First-principles data

[ωB97M-V without VV10//ωB97X-D3(BJ)] gaseous SbMe2(NEtMe), name: (ethylmethylamido)dimethylantimony: μ = 0.66 D
[ωB97X-D3(BJ)] gaseous IrH(EtCp)(GeH3): dipole moment μ = 4.59 D
[ωB97X-D3(BJ)] gaseous Sc(Me-amd)(CH3O)Cp, Me-amd: N,N'-dimethylacetamidinate: dipole moment μ = 2.72 D
[ωB97X-D3(BJ)] gaseous Ru(cyclo[C(CHCH3)CHCHCHCH])(cyclo[CHCHCHCHN]): dipole moment μ = 1.70 D
[ωB97X-D3(BJ)] gaseous RuOF3I: dipole moment μ = 2.72 D
[ωB97X-D3(BJ)] gaseous WO2((CH3)3CNH)Cl: dipole moment μ = 5.09 D
[ωB97X-D3(BJ)] gaseous SiBrF3: dipole moment μ = 0.78 D
[ωB97X-D3(BJ)] gaseous MoO2(OH)Cl: dipole moment μ = 2.73 D
[ωB97X-D3(BJ)] gaseous Hf(OSi(OSiH3)2(cyclo[C(CH3)CHCHCHCH]))(MeCp)(CH3)2: dipole moment μ = 2.09 D
[ωB97M-V without VV10//ωB97X-D3(BJ)] gaseous Ti(OMe)4(AsH3), name: (arsine)tetramethoxotitanium: μ = 0.26 D
[ωB97X-D3(BJ)] gaseous CuH(CH3O)(acac), acac: acetylacetonate (remark: a species has a lower, rearranged form): dipole moment μ = 2.84 D
[ωB97X-D3(BJ)] gaseous SiH(CH3)(OCH3)2: dipole moment μ = 0.99 D
[ωB97X-D3(BJ)] gaseous TaH2(CH3)3: dipole moment μ = 2.53 D
[ωB97X-D3(BJ)] gaseous MoH(SiH3)(CO)3 (remark: a species has a lower, rearranged form): dipole moment μ = 2.01 D
[ωB97X-D3(BJ)] gaseous GeCl2F2: dipole moment μ = 1.20 D
[ωB97X-D3(BJ)] gaseous Co(SiHCl2)(acac), acac: acetylacetonate: dipole moment μ = 6.98 D
[ωB97X-D3(BJ)] gaseous WCl2I4: dipole moment μ = 1.08 D
[ωB97X-D3(BJ)] gaseous YHCp2: dipole moment μ = 2.44 D
[ωB97X-D3(BJ)] gaseous Ir(C2H4)(NH2)2Cp: dipole moment μ = 3.70 D
[scalar-relativistic r²SCAN] an isolated pair of neutral Re and Os atoms, lowest electronic state found, positive if the Os end is positive: dipole moment function μ(R) at R = 1.6 Å = -0.41 D, dipole moment function μ(R) at R = 1.8 Å = -0.64 D, dipole moment function μ(R) at R = 2 Å = -0.92 D
[ωB97X-D3(BJ)] gaseous Ru(CH3C(O)O)Cp: dipole moment μ = 0.62 D
[rev-vdW-DF2] gaseous Fe(C11H19Si)2 (C11H19Si has SMILES CC1(C)C=C[C-]([Si](C)(C)C)C=C1), from the crystal with space group P21/c, 8 formula units per primitive cell: dipole moment μ = 0.60 D, average iron–carbon bond length = 2.072 angstrom
[ωB97X-D3(BJ)] gaseous CH3N(CH3)Si(GeH3)(N(CH3)2)N(CH3)CH3: dipole moment μ = 1.85 D
[ωB97X-D3(BJ)] gaseous Re(SiH3)Cl4: dipole moment μ = 1.48 D
[ωB97X-D3(BJ)] gaseous RhH(EtCp)(PH2)(CO): dipole moment μ = 3.02 D
[ωB97X-D3(BJ)] gaseous Al(CH3CH(CH3)O)(CH3)Br: dipole moment μ = 1.18 D
[ωB97X-D3(BJ)] gaseous Mo((CH3)3CNH)((CH3)3CN)Cl3: dipole moment μ = 5.99 D
[ωB97X-D3(BJ)] gaseous Ir(CH2CHCHCH2)(HCOO): dipole moment μ = 1.37 D
[ωB97M-V without VV10//ωB97X-D3(BJ)] gaseous S(NMe2)2, name: bis(dimethylamido)sulfur: μ = 2.21 D
[rev-vdW-DF2] gaseous Ho(C12H19N2)3 (C12H19N2 has SMILES CC(C)N=C(C#CC1CC1)[N-]C(C)C), from the P-1 polymorph, 2 formula units per primitive cell, treated with an ordered model of its disorder: dipole moment μ = 1.33 D, average holmium–nitrogen bond length = 2.355 angstrom
[ωB97X-D3(BJ)] gaseous WH(CH3CH2O)Cp2: dipole moment μ = 2.39 D
[ωB97X-V] gaseous Ru(HCOO)Cl3: dipole moment μ = 2.89 D